DFT results

- clean Ru(0001) vs. SiOCH modelled as methylated a-SiO$_2$ with 2.8 Si-CH$_3$/nm² and 1.4 OH/nm², initial uptake of (benzene)(1,3-cyclohexadiene)ruthenium after the inhibitor acetylacetone (enol) (100 Pa; a layer with a one-molecule gap in each cell wherever it stays), precursor supplied at 10 Pa: transition-state theory on optB88-vdW//r²SCAN+rVV10 (no better than guessing on published processes) (remark: r2SCAN+rVV10 missed its lab check on sticking probabilities; first steps on ideal surfaces, not a film's selectivity; one patch of a glass that a learned potential made; the limits are for a further step that takes 1 s or no time; the slab may have a lower form; this approach missed its lab check on selectivity; uptake on Ru(0001) is rough; uptake on SiOCH may be too low) minimum log10 ratio of the uptake rate on Ru(0001) to that on SiOCH at 150 °C 7.0, minimum log10 ratio of the uptake rate on Ru(0001) to that on SiOCH at 250 °C 3.9, minimum log10 ratio of the uptake rate on Ru(0001) to that on SiOCH at 350 °C 2.9, upper estimate of log10 of the uptake rate on Ru(0001) relative to SiOCH at 150 °C 9.7, upper estimate of log10 of the uptake rate on Ru(0001) relative to SiOCH at 250 °C 11.8, upper estimate of log10 of the uptake rate on Ru(0001) relative to SiOCH at 350 °C 13.1